Σ37 (610)[001] symmetric tilt grain boundary in CsCl-type RhAl
functional: r2SCAN
remark: not checked against measurements
grain boundary energy per unit area: 1.326 J/m2
interfacial excess volume per unit area: 0.38 Å

amorphous In-Zn oxide (In:Zn = 1:2), Zn atom (bonded to 4 O; 3.58 Å from the defect) at interstitial H (charge -1; as H on metal; nearest metals Zn at 1.6 Å, In at 2.0 Å, Zn at 2.3 Å, Zn at 2.8 Å and In at 3.3 Å)
functional: HSE06 on r2SCAN geometries
remark: such values missed their lab check; a learned potential made the glass; usually not the lowest form at this charge
zinc-67 quadrupolar coupling C_Q: 23.8 MHz

Cl interstitial in amorphous In-Ga-Zn-O (In:Ga:Zn = 5:1:3), charge -1, as a chloride ion, with Cl bonded to Zn at 2.24 Å, Zn at 2.62 Å, In at 2.64 Å
functional: r2SCAN
remark: a learned potential made the glass
highest harmonic frequency from a partial Hessian of the defect atoms only: 282 cm^-1
net charge on that Cl (Bader partitioning): -0.65 e

the gas-phase reaction TiF4 + H2 → TiHF3 + HF
functional: ωB97M-V//PBE0-D3(BJ)
remark: not checked against measurements; the saddle lies below the separated products
one-step enthalpic barrier at 298 K, measured from the isolated reactants: 178.9 kJ/mol
single-step Gibbs energy of the transition state relative to separated reactants at 298 K and 1 bar: 208 kJ/mol
single-step Gibbs energy of the transition state relative to separated reactants at 500 K and 1 bar: 230 kJ/mol
single-step Gibbs energy of the transition state relative to separated reactants at 700 K and 1 bar: 252 kJ/mol

gas-phase dissociation V(NEtMe)4 → V(NEtMe)3 + NEtMe
functional: B2GP-PLYP-D3(BJ)//ωB97X-D3(BJ)
remark: not checked against measurements
energy required to break the bond at T = 0 K: 3.27 eV

the gas-phase ligand exchange NbF5 + SiH2I2 → NbF4I + SiH2FI
functional: transition-state theory with Eckart tunneling on r2SCAN-D4//ωB97X-D3(BJ)
remark: not checked against measurements
log10 of the high-pressure-limit rate constant (cm³ molecule⁻¹ s⁻¹) at 100 °C: -21.9
log10 of the high-pressure-limit rate constant (cm³ molecule⁻¹ s⁻¹) at 200 °C: -20.4
log10 of the high-pressure-limit rate constant (cm³ molecule⁻¹ s⁻¹) at 300 °C: -19.4
log10 of the high-pressure-limit rate constant (cm³ molecule⁻¹ s⁻¹) at 400 °C: -18.7

clean Ru(0001) surface, bis(ethylcyclopentadienyl)ruthenium adsorbed on a full inhibitor layer of CF3COOH (bound by CF3COOH → C2O2F3* + ½ H2; 6.3 per nm²), less one molecule per cell,, 1.57 nm² of surface per supercell
functional: rev-vdW-DF2//r2SCAN+rVV10
remark: not checked against measurements; the inhibitors move aside, over an unknown barrier
adsorption energy for molecular (undissociated) adsorption, negative if favourable: -0.84 eV

N$_{2}$H$_{4}$ on N/Ti-terminated TiN(100)
functional: optB88-vdW//rev-vdW-DF2
remark: the same calculation in rev-vdW-DF2 missed its lab check on binding energies
harmonic Gibbs free energy of adsorption at 10 Pa and 200 °C: 0.16 eV
harmonic Gibbs free energy of adsorption at 10 Pa and 300 °C: 0.41 eV
harmonic Gibbs free energy of adsorption at 10 Pa and 400 °C: 0.66 eV

formation of Mo(NH)* and I* from Mo(NH)I* on the Mo/N-terminated β-Mo$_{2}$N(001) slab
functional: rev-vdW-DF2
remark: this method puts whole depositions too far uphill; the program warned about an electronic state
reaction energy with each species adsorbed separately: 0.27 eV

one F atom replacing one O atom in amorphous In-Zn oxide (In:Zn atomic ratio 2:1), oxygen position formerly bound to four indium atoms at 2.13, 2.17, 2.18 and 2.24 Å, Fermi level at the bottom of the conduction band, relative to half a molecule each of F$_{2}$ and O$_{2}$
functional: HSE06 (relaxed in HSE06)
remark: a learned potential made the glass; not checked against measurements; one site in one model; includes a lasting rearrangement of the glass; the glass itself moved as HSE06 relaxed it
defect formation energy, q = -1: 1.45 eV

the gas-phase dissociative electron attachment e⁻ + H3PO3 → HOPHO2 + H⁻, parent molecule: phosphonic acid
functional: r2SCAN-D4//ωB97X-D3(BJ)
remark: not checked against measurements
thermodynamic threshold energy at 0 K: 3.80 eV

gas-phase reaction [Ga(OH)3]2 → 2 Ga(OH)3
functional: a collision-limit estimate on ωB97M(2)//PBE0-D3(BJ)
remark: not checked against measurements
upper-bound log10 k(p→∞) at 200 °C, with k in s⁻¹: -1.8
upper-bound log10 k(p→∞) at 300 °C, with k in s⁻¹: 1.6
upper-bound log10 k(p→∞) at 400 °C, with k in s⁻¹: 4.0

process e⁻ + V(OH)$_{4}$ → V(OH)$_{3}$⁻ + OH (DEA, gas phase)
functional: B2GP-PLYP-D3(BJ)//ωB97X-D3(BJ)
remark: not checked against measurements
thermodynamic threshold energy at 0 K: 3.12 eV

the gas-phase dissociative electron attachment e⁻ + AlH(SMe) → AlH⁻ + SMe
functional: CCSD(T)//ωB97X-D3(BJ)
remark: not checked against measurements
thermodynamic threshold energy at 0 K: 2.16 eV

non-crystalline In–Ga–Zn oxide with [In]:[Ga]:[Zn] = 1:1:4, O atom (bonded to 2 Ga and 1 Zn; 3.14 Å from the defect) at an O vacancy holding two H (charge +2; as one H on metal and a hydroxyl; the missing O was bonded to 1 In and 3 Zn; nearest metals Zn at 1.9 Å, Zn at 2.0 Å, Zn at 2.4 Å, In at 2.6 Å and Ga at 3.1 Å)
functional: r2SCAN
remark: not checked against measurements; a learned potential made the glass; without the cell's charged background, about 0.2 eV higher per unit of positive charge; with the core hole its sign may differ
O 1s binding energy shift without final-state effects, relative to the O average in the defect-free film: 0.11 eV
initial-state ΔBE(O 1s) vs. the same atom without the defect: -0.05 eV

amorphous InGaZnO$_{4}$ quenched at 3 K/ps, nearest metal to an H on metal at an O vacancy holding two H (charge 0)
functional: r2SCAN ΔSCF
remark: not checked against measurements; a learned potential made the glass; some sites include a lasting rearrangement of the glass
In 3d core-level shift (CLS) from the mean In 3d BE of the defect-free film, maximum across the 5 sites that are In: 0.48 eV
1-sigma scatter of the In 3d core-electron binding energy shift (ΔCEBE) across 5 sites where the atom concerned is indium: 0.31 eV

bixbyite In2O3 in Ia-3, Zn on In's site next to a vacancy of In, charge -1, spin 1/2, on the In site with 6 O at a mean 2.18 Å and the In site with 6 O at a mean 2.19 Å, about C1 symmetry, nucleus: O with 1 O at 1.31 Å and 1 In at 2.35 Å, 1.31 Å from the atom with the most spin
functional: PBEsol on HSE06 geometries
¹⁷O A$_{iso}$: -21.8 MHz
uniaxial hyperfine constant b of the oxygen-17 nucleus (A∥ = a + 2b): -68.7 MHz
eQV_zz/h at the ¹⁷O nucleus: -13.0 MHz
local spin population from Voronoi analysis: 0.408 electrons

monoclinic Ga$_{2}$O$_{3}$ (β phase, C2/m) with a substitutional F density of 6.3×10²⁰/cm³ (1.11% of the O lattice sites), ordered neutral dopants, 3 Ga neighbors (1 tetrahedral), undoped-host lattice (r2SCAN), site sym. m, w/o SOC
functional: r2SCAN
remark: the same calculation in HSE06 missed its lab check; another form is close in energy, and other methods may prefer it
BM shift (undoped host, RBA, same electron density n): 0.845 eV
Drude effective mass of the dopant-free host with as many conduction electrons, modelled with rigid bands: 0.390 m₀
unscreened plasma energy of the undoped host in the rigid-band approximation at the same electron concentration: 1.50 eV

Al on Zr(0001) in pseudomorphic registry, θ = 3 ML
functional: r2SCAN+rVV10
remark: the slab's magnetism may be an artefact
electronic work function (EWF): 4.46 eV
nearest-neighbor distance from the first layer to substrate Zr: 2.99 Å
unsigned Hirshfeld spin moment per atom in the outermost layer: 0.00 μB

otherwise H-covered 4H-SiC(0001), reaction H(g) + F* → HF(g) (abstraction by a radical) at a surface Si atom, a neighbouring Si bears H, 0.98 nm² cell
functional: HSE06-D3(BJ)//r2SCAN+rVV10
remark: not checked against measurements
precursor-state adsorption energy before reaction (negative = bound): -0.03 eV
energy of the separated products relative to the separated reactants: 0.62 eV
energy of reaction from isolated reactants to adsorbed products, before any product desorbs: 0.50 eV
desorption energy of the gaseous product: 0.12 eV

the gas-phase reaction SiH3Et → SiH2Et + H
functional: r2SCAN-D4//PBE0-D3(BJ)
bond dissociation enthalpy (BDE) at 298 K: 368.7 kJ/mol

copper–gallium neutral-atom pair in isolation, most stable electronic state found
functional: scalar-relativistic r2SCAN
energy gap between the two lowest electronic configurations found at 1.4 Å: 0.02 eV
energy gap between the two lowest electronic configurations found at 1.5 Å: 0.28 eV
energy gap between the two lowest electronic configurations found at 1.6 Å: 0.50 eV
energy gap between the two lowest electronic configurations found at 1.8 Å: 0.84 eV

third intermediate in the aqueous cleavage of the Si-O bond of SiF3-OAs(OH)2 (a cluster model of arsenic-doped oxide) by F⁻, 3 further explicit waters, etchant at 1 mol/L, associative path; at this point: adduct
functional: ωB97M-V/SMD//B3LYP-D4
Wiberg bond index (WBI) for the Si-O bond to the departing group: 0.36
IAO atomic charge at the Si centre: 1.97 e
intrinsic atomic orbital (IAO) charge of the departing oxygen: -0.77 e

diffusion of the Sc self-interstitial along the coincidence interface of Al3Sc(111) with Ti-terminated TiN(111), domain-matched at 1:4 surface unit cells, 0° twist, TiN carrying strains of -3.4% and -3.4%
functional: PBEsol
remark: the same calculation in r2SCAN missed its lab check; an idealized interface; a path might leave an antisite behind; may depend on the cell's width
migration barrier along [10$\bar{1}$]: 0.86 eV
migration barrier along [$\bar{1}$2$\bar{1}$]: 0.86 eV